Simulation summary

Within vdW-DF-C09, intermetallic YIrGa<sub>5</sub> (P4/mmm) is found to have a mean density of states in a window of roughly ±0.2 eV centred on E<sub>F</sub> of 0.281 states/eV per atom.

Within TM, nitinol (Pmma) (cell parameters taken from TiPd) is found to have a mean density of states in a window of roughly ±0.2 eV centred on E<sub>F</sub> of 1.234 states/eV per atom and an average Fermi velocity of 2.522 10⁵ m/s.

barium titanium iron oxide (Ba<sub>2</sub>TiFeO<sub>6</sub>) (Fm-3m) was studied in BEEF-vdW, where its mean density of states in a window of roughly ±0.2 eV centred on E<sub>F</sub> equals 0.189 states/eV per atom, its spin polarisation of the electronic states near the Fermi level equals 75.96 % and its largest on-site spin moment equals 3.277 μ_B.

intermetallic InAuNiSn (P3m1) (-0.75% (11-20) biaxial strain) was studied in hybrid DFT (HSE06), where its mean density of states in a window of roughly ±0.2 eV centred on E<sub>F</sub> equals 0.384 states/eV per atom, its average Fermi velocity equals 9.972 10⁵ m/s and its direction-averaged in-plane stress σ<sub>ip</sub> (positive for tension) equals -1.268 GPa.

Within vdW-DF3-opt1, intermetallic Sc<sub>3</sub>Sn (P6<sub>3</sub>/mmc) is found to have a mean density of states in a window of roughly ±0.2 eV centred on E<sub>F</sub> of 1.835 states/eV per atom.

Within DFT (r2SCAN), intermetallic FeCo<sub>3</sub>Cu<sub>2</sub> (P2/m) is found to have a mean density of states in a window of roughly ±0.2 eV centred on E<sub>F</sub> of 0.605 states/eV per atom, a spin polarisation of the electronic states near the Fermi level of -55.58 % and a largest on-site spin moment of 2.958 μ_B.

Within hybrid DFT (HSE06), intermetallic Ta<sub>2</sub>Pd (I4/mcm) is found to have a mean density of states in a window of roughly ±0.2 eV centred on E<sub>F</sub> of 0.696 states/eV per atom.

intermetallic VPd<sub>2</sub>Au (P4/mmm) (uniaxially strained by +0.75% along [100]) was studied in DFT (r2SCAN), where its mean density of states in a window of roughly ±0.2 eV centred on E<sub>F</sub> equals 0.836 states/eV per atom, its average Fermi velocity equals 4.282 10⁵ m/s, its strain energy per atom equals 0.625 meV atom⁻¹ and its axial stress under uniaxial loading (tensile positive) equals 1.630 GPa.